Computed values

According to hybrid DFT (HSE06), a defect pair of a N vacancy and Ge substituting for Al in AlN (aluminium nitride) (charge +1, spin 1/2, about Cs symmetry, nucleus: N with 3 Al at 1.89 to 1.91 Å and 1 Ge at 1.93 Å, 1.93 Å from the atom with the most spin) has a smallest-magnitude principal value of the ¹⁴N hyperfine tensor of 15.8 MHz, an intermediate-magnitude principal value of the ¹⁴N hyperfine tensor of 15.9 MHz, an A(¹⁴N) principal value (largest in magnitude) of 24.8 MHz and a core-polarization contribution to the ¹⁴N isotropic hyperfine coupling constant of -2.57 MHz.
At the hybrid DFT (HSE06) level, Mn on Ga's site next to a vacancy of Ga in wurtzite GaN (P63mc) (charge +1, spin 2, about C1 symmetry, nucleus: N with 3 Ga at 1.93 Å, 5.13 Å from the atom with the most spin) (remark: a state with opposed spins is lower; the ground state is unsure) shows a smallest-magnitude principal value of the ¹⁴N hyperfine tensor of -0.24 MHz, an intermediate-magnitude principal value of the ¹⁴N hyperfine tensor of -0.35 MHz, an A(¹⁴N) principal value (largest in magnitude) of 28.0 MHz and a core-polarization contribution to the ¹⁴N isotropic hyperfine coupling constant of -9.61 MHz.